Computed values

cubic In$_{2}$O$_{3}$, defect pair of a Mg-for-In substitution and a Sn-for-In substitution (Mg$_{\mathrm{In}}$–Sn$_{\mathrm{In}}$), charge +1, spin 1/2, on the In site with 6 O at a mean 2.18 Å and the In site with 6 O at a mean 2.19 Å, about C1 symmetry, nucleus: In with 6 O at 2.11 to 2.29 Å, 2.29 Å from the atom with the most spin / HSE (remark: the isotropic part lacks core polarization) / isotropic ¹¹⁵In hyperfine coupling a -59.8 MHz / axial ¹¹⁵In hyperfine coupling b (A∥ = a + 2b) -2.34 MHz